Calculations on TaNbAs₂ (Imm2, #44) with LAK (remark: doubtful: it includes the strain energy of another functional's geometry) yield a formation energy of -0.60 eV per atom.

Calculations on Ge₂ScSb₃Se₄Te₄ (C222, #21) with DFT (PBE) yield a formation energy of -0.27 eV per atom.

Calculations on La2LuYO6 (Pm) with DFT (PBEsol) yield a formation energy of -3.50 eV per atom.

Calculations on chalcopyrite MgSiN2 (I-42d) with DFT (PBEsol) yield a formation energy of -1.28 eV per atom.

Calculations on GaAl₃As₂P₂ (Pm, #6) with DFT (PBEsol) yield a formation energy of -0.45 eV per atom.

Experiment gives ZnSiO3 (phase not stated) a formation enthalpy of -2.612 eV/atom (298 K). Calculations on ZnSiO₃ (Cm, #8) with PBE+D3 (remark: doubtful: it includes the strain energy of another functional's geometry) yield a formation energy of -2.04 eV per atom.

With revTPSS, we obtain for a 2D sheet of In₂TeSe (C2/m, #12) (1 monolayer) (remark: doubtful: it includes the strain energy of another functional's geometry) a formation energy of -0.33 eV per atom.

With DFT (PBE), we obtain for ScInO3 (R32) (remark: doubtful: it includes the strain energy of another functional's geometry) a formation energy of -2.50 eV per atom.